Simulation summary

HSEsol gives the SrIn5 (10-10) surface (P6/mmm, #191) (film thickness 13.4 Å) (remark: doubtful: it includes the strain energy of another functional's geometry) a surface energy of 0.80 J/m2.
hybrid DFT (HSE06) gives the (110) surface of RuCo2Ni2Al5 (P4mm) (6.2 Å film) (remark: doubtful: it includes the strain energy of another functional's geometry) a surface energy of 2.00 J/m2.
WC predicts that the RbSb (010) surface (P21/c, #14) (film thickness 17.9 Å) (remark: doubtful: it includes the strain energy of another functional's geometry) has a surface energy of 0.37 J/m2.
HSE12s predicts that the (10-10) surface of Mg2NiSi (P63/mmc) (10.6 Å film) (remark: doubtful: it includes the strain energy of another functional's geometry) has a surface energy of 1.37 J/m2.
GAM gives the ScTi2PtN (100) surface (I4/mcm, #140) (film thickness 5.7 Å) (remark: doubtful: it includes the strain energy of another functional's geometry) a surface energy of 1.96 J/m2.
PET-OMat-S (machine-learned potential) predicts that the TiMoC2 (10-10) surface (R-3m, #166) (film thickness 3.5 Å) has a surface energy of 2.48 J/m2.
hybrid DFT (HSE06) predicts that the alpha-HGaO2 (010) surface (film thickness 4.5 Å) has a surface energy of 1.07 J/m2.
hybrid DFT (HSE06) predicts that the (010) surface of Sn2Ge3Te5 (Cm) (6.4 Å film) (remark: doubtful: it includes the strain energy of another functional's geometry) has a surface energy of 0.32 J/m2.
hybrid DFT (HSE06) gives the SrMg2Pt (11-20) surface (R3m, #160) (film thickness 11.5 Å) (remark: doubtful: it includes the strain energy of another functional's geometry) a surface energy of 0.70 J/m2.
PET-OMat-S (machine-learned potential) predicts that the Ba2PtCuZn6 (10-10) surface (R-3m, #166) (film thickness 7.6 Å) has a surface energy of 0.64 J/m2.
optB88-vdW gives the (110) surface of Ti2Pd2GaBi (I-42d) (8.6 Å film) (remark: doubtful: it includes the strain energy of another functional's geometry) a surface energy of 1.51 J/m2.
DFT-PBEsol gives the La3Rh2NiSn3 (10-10) surface (P-62m, #189) (film thickness 19.4 Å) a surface energy of 1.21 J/m2.